DFT results

At the r2SCAN+rVV10 level, tetragonal hafnium dihydride (101)/cubic YIr2 (100) shows a work of separation of 3.10 J/m², a shortest distance across of 1.73 Å and a contact potential of -0.89 eV.
At the r2SCAN+rVV10 level, cubic cobalt (100)/cubic LaCd (100) shows a work of separation of 2.75 J/m², a shortest distance across of 2.64 Å and a contact potential of 1.61 eV.
According to r2SCAN+rVV10, Pnma Ca2Si(011) on Cmcm Gd3NbO7(100) has a work of separation of 2.29 J/m², a shortest distance across of 2.10 Å and an interface dipole of 0.20 eV.
According to r2SCAN+rVV10, Ag(001) on B-ended AlB2(0001) (aluminium diboride structure) has a work of separation of 2.17 J/m², a work of adhesion (at most twice the metal's surface energy) of 2.17 J/m², a contact angle of 47 degrees and a spacing of 2.13 Å.
According to r2SCAN+rVV10, I41/amd ScVO4(101) on P-4m2 AlGaAs2(112) [zincblende (110)] has a work of separation of 0.65 J/m², a shortest distance across of 1.83 Å and an interface dipole of -0.93 eV.
At the r2SCAN+rVV10 level, V(110) on Sr-ended SrHfO3(010) (orthorhombic perovskite structure) (remark: this method failed a lab check: a work of adhesion's change between two substrates) shows a work of separation of 1.50 J/m², a work of adhesion (at most twice the metal's surface energy) of 1.50 J/m² and a contact angle of 119 degrees.
At the r2SCAN+rVV10 level, triclinic HZO (101) [baddeleyite (-101)]/monoclinic ditellurium pentoxide (001) shows a work of separation of 1.28 J/m², a shortest distance across of 1.94 Å and an interface dipole of -1.36 eV.
According to r2SCAN+rVV10, P4/nmm SnO(001) on Pnma GeSe(001) has a work of separation of 0.36 J/m², a shortest distance across of 3.16 Å and an interface dipole of -0.19 eV.
At the r2SCAN+rVV10 level, Pt3Sn (111) on top of Mo-terminated rhombohedral MoB2-structured molybdenum diboride (0001) shows a work of separation of 4.17 J/m², a contact angle of 0 degrees and a spacing of 2.33 Å.
At the r2SCAN+rVV10 level, monoclinic yttrium orthosilicate (20-1)/monoclinic niobium pentoxide (001) shows a work of separation of 1.71 J/m², a shortest distance across of 1.95 Å and an interface dipole of -1.47 eV.
At the r2SCAN+rVV10 level, tetragonal Zr9S2 (001)/orthorhombic tantalum monoboride (010) shows a work of separation of 5.00 J/m², a shortest distance across of 2.64 Å and a contact potential of -0.76 eV.
According to r2SCAN+rVV10, tetragonal zinc silicon arsenide (110)/cubic indium antimonide (110) has a work of separation of 0.71 J/m², a shortest distance across of 2.56 Å and an interface dipole of 0.43 eV.